{"compound": "corundum (Al2O3)", "system": "vanadium incorporated on the aluminum sublattice, q = +2, without phonon-carrier scattering, orientational average", "method": "PBEsol (partly with r2SCAN force constants) + T-matrix and Boltzmann transport", "remark": "the same calculation in r2SCAN missed its lab check on dopants that give free carriers; the defect's scattering is probably a little low", "concentration of defects at which the phonon thermal conductivity at 300 K falls by 10% [cm^-3]": 4.6e+19, "concentration of defects at which the phonon thermal conductivity at 300 K falls by 50% [cm^-3]": 8.7e+20}
{"compound": "hexagonal GaN", "system": "fluorine in an interstitial position, direction-averaged, q = +1, n_def = 1e20 cm⁻³, carrier-phonon scattering not included", "method": "r2SCAN + T-matrix and Boltzmann transport", "remark": "this method missed its lab check on dopants that give free carriers; the defect's scattering is probably a little low; rough, as an atom is too loosely held to be harmonic; its structure depends on the supercell's size", "LTC at 300 K with a 20 nm boundary MFP [W m-1 K-1]": 16.7, "LTC at 300 K with a 100 nm boundary MFP [W m-1 K-1]": 37.3, "LTC at 300 K with a 1000 nm boundary MFP [W m-1 K-1]": 68.4}